Computed values

According to PBE0, tetragonal Al$_2$InBN$_4$ (space group P$\bar{4}$2m, tetragonal) has a calculated largest energy gap near the Fermi level of 4.011 eV and a calculated HOMO-LUMO gap of 4.011 eV.